Crystal; System; Method; Remark; Electronic energy of the post-reactive complex measured from the reactants at infinite separation [kJ mol⁻¹]
oxidation by H2O2 in water of the Ge–Si bond in SiGe under native oxide (modeled as a Ge(OSiH3)3-SiH3 cluster); 3 additional explicit water molecules, 1 M etchant, stepwise oxidation; ωB97M-V/SMD//B3LYP-D4; this method missed its lab check; -484.9
the aqueous cleavage of the Si-Si bond of Si(SiH3)(OH)2-SiH3 (a cluster model of silicon) by F⁻; 3 further explicit waters, etchant at 1 mol/L, associative path; ωB97M-V/SMD//B3LYP-D4; this method missed its lab check; -148.2
B–N bond scission in B(OH)2-NHSiH3, a molecular model of SiBN, via acidic hydrolysis with H3O⁺ in water; microsolvated by 3 extra waters, 1 mol/L etchant, associative route; ωB97M-V/SMD//B3LYP-D4; this method missed its lab check; -85.2
F⁻ attack on a Si(NH2)3-NHSi(CH3)3 cluster representing SiCN with Si–N bond rupture in aqueous medium; microsolvated by 3 extra waters, 1 mol/L etchant, associative route; ωB97M-V/SMD//B3LYP-D4; this method missed its lab check; -63.2